Al3GaAs3Sb (space group P3m1, trigonal), (11-20) face, 10.2 Å film
functional: HSE06 hybrid DFT
electron affinity χ: 3.76 eV